Computed values

compound  case  theory  ⟨S^2⟩ at 0.8 Å separation  ⟨S^2⟩ at 0.9 Å separation  ⟨S^2⟩ at 1 Å separation  ⟨S^2⟩ at 1.1 Å separation  ⟨S^2⟩ at 1.2 Å separation  ⟨S^2⟩ at 1.3 Å separation
strontium–iodine neutral-atom pair in isolation  unrestricted formalism, lowest electronic state obtained  scalar-relativistic r2SCAN  0.75  0.75  0.75  3.76  3.76  3.76